Crystal	Method	Remark	Reaction energy (each species adsorbed separately) [eV]
the reaction Si2H6* → SiH3SiH2* + H* on Si-terminated PtSi(011) (axes b < a < c)	r2SCAN+rVV10//rev-vdW-DF2	not checked against measurements	-1.71